{"compound": "tetragonal PbHg3S4", "space_group": "#121", "method": "HSE", "formation energy [eV/atom]": -0.26}
{"compound": "tetragonal Cu3Sn", "space_group": "#139", "lab value": "Cu3Sn (ε): formation enthalpy = -30 kJ/mol", "method": "TM", "formation energy [eV/atom]": -0.04}
{"compound": "trigonal GaAl3As2Bi2", "space_group": "#156", "method": "LDA", "formation energy [eV/atom]": -0.10}
{"compound": "orthorhombic RbKAuP", "space_group": "#40", "method": "HSE", "remark": "doubtful: it includes the strain energy of another functional's geometry", "formation energy [eV/atom]": -0.49}
{"compound": "orthorhombic GaSeS", "space_group": "#53", "method": "revTPSS", "remark": "doubtful: it includes the strain energy of another functional's geometry", "formation energy [eV/atom]": -0.48}
{"compound": "orthorhombic Sr2SnO4", "space_group": "#55", "method": "MACE-MPA-0 (machine-learned potential)", "formation energy [eV/atom]": -2.53}
{"compound": "trigonal Cd3HgS3Te", "space_group": "#156", "method": "GGA-PBEsol", "formation energy [eV/atom]": -0.43}
{"compound": "NaSrGaF6", "space_group": "P312", "method": "LDA", "formation energy [eV/atom]": -3.32}